{"formula": "polar orthorhombic HfO₂", "sg": "No. 29", "case": "oxygen-site vacancy, O site, CN = 4 (Hf), d_avg = 2.18 Å, M = 1 μB (q = -1), 0 μB (q = -2)", "xc": "HISS", "remark": "such barriers missed their lab check, and real ones can be far lower", "classical capture barrier from the configuration-coordinate curves (electron capture at charge -1) [eV]": 0.00, "Marcus capture barrier (electron capture at charge -1) [eV]": 0.00}
{"formula": "β-Si3N4", "sg": "P63/m", "case": "Rh on Si's site, net spin 1 μB at charge -2 and 0 μB at charge -3, in a metastable form at charge -2", "xc": "HSE06", "remark": "one charge is never the lowest (negative U); the spin is unsure; a lower electronic state was found; the carrier changes its orbital on the way; one vibration describes it poorly; such barriers missed their lab check, and real ones can be far lower", "classical capture barrier from the configuration-coordinate curves (electron capture at charge -2) [eV]": 0.00, "Marcus capture barrier (electron capture at charge -2) [eV]": 0.01, "Marcus capture barrier (hole capture at charge -3) [eV]": 1.42}